DFT results

elpasolite Rb₂NaCoF₆ (110) surface, 6.1 Å thin film / PBE+U (remark: doubtful: it includes the strain energy of another functional's geometry) / surface energy: 0.07 J/m²
β-tungsten diphosphide (010) surface, 22.3 Å thin film / revPBE (remark: doubtful: it includes the strain energy of another functional's geometry) / surface energy: 1.30 J/m²
lithium zinc germanate (010) surface (C2/m, no. 12), 4.4 Å thin film / MACE-MPA-0 (machine-learned potential) / surface energy: 1.18 J/m²
MnFe (110) surface (P4/mmm, no. 123), 3.4 Å thin film / MEAM (force field) / surface energy: 1.84 J/m²
CuIn₂ (010) surface (C2/m, no. 12), 6.9 Å thin film / PET-OMAD-S (machine-learned potential) / surface energy: 0.58 J/m²
Ag₂In₃ (10-10) surface (P-3m1, no. 164), 12.2 Å thin film / PBEsol / surface energy: 0.75 J/m²
GeSi2N4 (P21/m), (001) surface, 13.6 Å film / PBEsol+D3(BJ) (remark: doubtful: it includes the strain energy of another functional's geometry) / surface energy: 2.43 J/m²
VW₂Si₆ (010) surface (C2/m, no. 12), 4.5 Å thin film / r2SCAN+SOC (remark: doubtful: it includes the strain energy of another functional's geometry) / surface energy: 2.26 J/m²
MgCd₄S₄Te (100) surface (I-4m2, no. 119), 6.4 Å thin film / WC (remark: doubtful: it includes the strain energy of another functional's geometry) / surface energy: 0.48 J/m²
InAlAsSb (11-20) surface (P3m1, no. 156), 6.5 Å thin film / LDA (remark: doubtful: it includes the strain energy of another functional's geometry) / surface energy: 0.64 J/m²
Li₄BaN₂ (110) surface (I4₁/amd, no. 141), 6.8 Å thin film / PBEsol (remark: doubtful: it includes the strain energy of another functional's geometry) / surface energy: 1.21 J/m²
copper diselenide (001) surface (Pnnm, no. 58), 9.5 Å thin film / PET-MAD-S 1.6 (machine-learned potential) / surface energy: 0.39 J/m²